First-principles data

Q: What does r2SCAN on HSE06 geometries give for the Mg–Sn complex (Mg_C–Sn_C) in carbon (Fd-3m) (charge +1, spin 1/2, about Cs symmetry, nucleus: C with 4 C at 1.52 to 1.55 Å, 2.37 Å from the atom with the most spin, mean of 4 alike) (remark: in a test radical the isotropic part was over 25% off the all-electron value)?
A: The A_iso(¹³C) is 8.31 MHz and the dipolar part of the ¹³C hyperfine interaction, (A∥ − A_iso)/2 is 2.55 MHz.